Simulation summary

Formula  System  Theory  Remark  Minimum energy thermochemically required for the reaction at 0 K [eV]
gas-phase dissociative ionization e⁻ + Ru(allyl)(CO) → Ru(allyl) + CO⁺ + 2 e⁻  -  PBE0-D3(BJ)//ωB97X-D3(BJ)  not checked against measurements  16.31
dissociative electron capture by gaseous GaCl2(NC4H8) to give GaCl(NC4H8) + Cl⁻  ligand: pyrrolidino  ωB97M-V//ωB97X-D3(BJ)  not checked against measurements  0.78
gas-phase dissociative electron attachment e⁻ + Sb(OEt) → Sb⁻ + OEt  -  PBE0-D3(BJ)//ωB97X-D3(BJ)  not checked against measurements; a structure keeps a stray imaginary mode  1.32
the gas-phase ion-pair formation e⁻ + RuCpEt → RuCp⁺ + C2H5⁻ + e⁻  -  ωB97M-V//ωB97X-D3(BJ)  not checked against measurements  9.03